{"formula": "interstitial H in amorphous In-Al-Zn oxide (In:Al:Zn = 3:1:2)", "case": "154-atom sample no. 1", "xc": "DD-PBE0", "remark": "a learned potential made the glass; the activation energy is too high, to judge by measurements on In-Ga-Zn oxides", "long-range diffusion barrier relative to the most stable site, q = +1 [eV]": 1.35}
{"formula": "Si(100)-(2×1)-H with singly H-terminated dimer atoms", "case": "reaction Si-H* + Mn(iPr-amd)2 → Si-Mn(iPr-amd)* + HiPr-amd (ligand exchange on a hydrogen-ended surface; iPr-amd = N,N'-diisopropylacetamidinato), 1.18 nm² surface cell", "xc": "transition-state theory on r2SCAN+rVV10", "remark": "not checked against measurements; crowded by its periodic images; the products lie above the transition state", "log10 of the rate constant in s⁻¹ from the adsorbed state at 100 °C": 6.5, "log10 of the rate constant in s⁻¹ from the adsorbed state at 200 °C": 7.8, "log10 of the rate constant in s⁻¹ from the adsorbed state at 300 °C": 8.7, "log10 of the rate constant in s⁻¹ from the adsorbed state at 400 °C": 9.3}